Simulation summary

HSE06 at r2SCAN's lattice gives a Cl–P defect pair (ClTe–PTe) in cubic ZnTe (q = 0, point group Cs) a ⟨d(P–Zn)⟩ (defect P, 4 neighbors, 64-site cell, 1 k-point) of 2.325 angstrom and a ⟨d(Cl–Zn)⟩ (defect Cl, 3 neighbors, 64-site cell, 1 k-point) of 2.592 angstrom.